Calculated properties

crystal; system; theory; remark; (+1/0) charge transition level above the a-InGaZnO4 VBM [eV]; separation between the amorphous InGaZnO4 conduction-band edge and the +1/0 trap level, E_C − E_t [eV]; (+1/0) charge transition level above the a-SiO2 VBM [eV]; separation between the amorphous SiO2 conduction-band edge and the +1/0 trap level, E_C − E_t [eV]
oxygen vacancy near the a-SiO2/a-InGaZnO4 interface (model 2); a-SiO2 side, 4.4 Å from interface 1, site with 2 Si nearest neighbors; HSE06 hybrid DFT; "one site in one model; a metastable level; this method missed its lab check"; 1.43; 1.19; 2.66; 4.81